Simulation summary

With r2SCAN on r2SCAN+rVV10 geometries, we obtain for a freestanding anatase (I41/amd) TiO₂ (101) slab with 6 cation layers (bare 2×1 supercell of 39 Å² with 2 Al substituting for Ti and 1 O vacancy, dopants in cation layer 2 from the surface) (remark: not checked against measurements) a solution energy (taking up corundum and giving off rutile TiO2) of 0.783 eV per Al and a change in E_vac(dopant side) − E_vac(far side) due to doping of 0.13 eV.